Calculated properties

[r2SCAN meta-GGA] tetragonal PSZr (P4/nmm, tetragonal): calculated VBM–CBM gap = 0.00 eV
[HSE06 hybrid DFT] tetragonal AuIr2Si2(101) slab (I4/mmm, tetragonal), 10.4 Å film: calculated VBM–CBM gap = 0.00 eV
[r2SCAN-L] monoclinic Cl2I4Rb2Tc (C2/m, monoclinic): calculated VBM–CBM gap = 0.00 eV
[HSE06 hybrid DFT] rhombohedral Mo2V2W(10-11) slab (R-3m, rhombohedral), 3.6 Å film: calculated VBM–CBM gap = 0.00 eV
[DFT (PBEsol)] tetragonal NbRhTaTi(110) slab (P4mm, tetragonal), 6.7 Å film: calculated VBM–CBM gap = 0.00 eV
[HSE06 hybrid DFT] tetragonal AuIr2Zn3(110) slab (P4/mmm, tetragonal), 8.7 Å film: calculated VBM–CBM gap = 0.00 eV
[HSE06 hybrid DFT] orthorhombic Ge3NaSi3 (Cmc21, orthorhombic): calculated VBM–CBM gap = 0.00 eV
[HSE06 hybrid DFT] CsK2CdF5 (Immm): calculated VBM–CBM gap = 6.42 eV